With HSE06 ΔSCF on r2SCAN+rVV10 geometries, we obtain for an In atom (in C2H6In; bonded to 2 C, and to O and F of the surface) of reacted InMe3 (split into C2H6In (on F and O) and CH3 (on Zn)) on fluorinated wurtzite ZnO(10-10) (F coverage 11.9 nm⁻²) (coverage 0.75 per nm²) (remark: its lab check passed, but had no case like this; the surface is metastable, as it has a lower form; its calibration, in a metal, may not carry over; other products may be lower) a core-level In 3d5/2 binding energy (from the vacuum level of the adsorbate-free surface, calibrated to one measured line) of 451.42 eV. Calculations on a C atom (in CO; bonded to O, and to 3 Rh of the surface) of reacted Cr(CO)6 (split into C4CrO4 (on Rh) and 2 × CO (on Rh)) on uncovered (111) face of rhodium (coverage 1.01 per nm²) with r2SCAN ΔSCF on r2SCAN+rVV10 geometries (remark: not checked against measurements; other products may be lower) yield a core-level C 1s binding-energy shift (relative to C bonded to O and Cr in gaseous Cr(CO)6, after adding the adsorbate-free surface's work function) of -3.19 eV, an initial-state part of the C 1s shift (relative to C bonded to O and Cr in gaseous Cr(CO)6, after adding the adsorbate-free surface's work function) of -0.33 eV and a final-state (screening) part of the C 1s shift (relative to C bonded to O and Cr in gaseous Cr(CO)6, after adding the adsorbate-free surface's work function) of -2.86 eV.